Simulation summary

| compound | symmetry | case | method | result | experiment |
|---|---|---|---|---|---|
| orthorhombic TlMnO₃ (thallium manganese oxide) | Pnma | - | r2SCAN | calculated density 9.06 g/cm3; atomisation energy per atom 4.19 eV atom⁻¹; electronic density of states at the Fermi level N(E_F) 0.156 per eV per atom | - |
| tetragonal CaNdAlO₄ (calcium neodymium aluminum oxide) | P4/nmm | - | r2SCAN+rVV10 | calculated density 5.56 g/cm3; energy relative to competing phases 19 meV per atom | CaNdAlO4 (K2NiF4 type, I4/mmm): density 5.52 g/cm³ |
| orthorhombic ErMnC₂ (erbium manganese carbide) | Amm2 | - | r2SCAN | calculated density 8.28 g/cm3; energy relative to competing phases -3 meV per atom; electronic density of states at the Fermi level N(E_F) 0.31 per eV per atom | - |
| tetragonal LaCo₄B₄ (lanthanum cobalt boride) | P4₂/n | without spin polarization | r2SCAN | calculated density 7.33 g/cm3; atomisation energy per atom 5.65 eV atom⁻¹; electronic density of states at the Fermi level N(E_F) 0.388 per eV per atom | - |
| tetragonal Sr₂NiFeO₆ (strontium nickel iron oxide) | P4/mmm | - | r2SCAN | calculated density 5.82 g/cm3; energy relative to competing phases 77 meV per atom; atomisation energy per atom 5.04 eV atom⁻¹; electronic density of states at the Fermi level N(E_F) 0.28 per eV per atom | - |
| monoclinic NpBe₂Si₂ (neptunium beryllium silicide) | C2/m | - | r2SCAN | calculated density 7.06 g/cm3; energy relative to competing phases 15 meV per atom; atomisation energy per atom 4.59 eV atom⁻¹; electronic density of states at the Fermi level N(E_F) 0.46 per eV per atom | - |
| monoclinic ThI₃F | C2/m | - | r2SCAN+rVV10 | calculated density 5.57 g/cm3; energy relative to competing phases 76 meV per atom; atomisation energy per atom 4.41 eV atom⁻¹ | - |
| Ni2In-type MnCoSi | - | - | PBE | calculated density 6.89 g/cm3; energy relative to competing phases 48 meV per atom; atomisation energy per atom 4.89 eV atom⁻¹; electronic density of states at the Fermi level N(E_F) 0.68 per eV per atom | - |
| hexagonal Mn₂Ni₃Ge₃ (manganese nickel germanide) | P6₃/mcm | without spin polarization | r2SCAN | calculated density 8.44 g/cm3; atomisation energy per atom 4.00 eV atom⁻¹; electronic density of states at the Fermi level N(E_F) 0.431 per eV per atom | - |
| hexagonal Hf₃Nb₂Ga₃Si (hafnium niobium gallium silicide) | P6₃/mcm | - | r2SCAN | calculated density 10.09 g/cm3; atomisation energy per atom 5.60 eV atom⁻¹; electronic density of states at the Fermi level N(E_F) 0.56 per eV per atom | - |
| Ba2SrMnTc2O9 | R-3m | - | r2SCAN+U | calculated density 6.18 g/cm3; energy relative to competing phases 36 meV per atom | - |
| NaBaBi | P63mc | - | PBE | calculated density 5.49 g/cm3; energy relative to competing phases 43 meV per atom; atomisation energy per atom 2.58 eV atom⁻¹ | - |